Simulation summary

| Crystal | Space group | Case | Functional | Result |
|---|---|---|---|---|
| Ca3MgTe4 | Cmmm | (241) surface, ending in CaMgTe2 (out of Ca3MgTe4) over Ca3MgTe4, from the bulk band edges | r2SCAN+rVV10 | IP 5.00 eV |
| Hf2RuPdBi2 | I-42d, No. 122 | Sb_Bi defect, optimal growth conditions for forming the defect | r2SCAN with HSE06 band edges | defect formation energy at the valence band maximum (q = 0) -0.08 eV |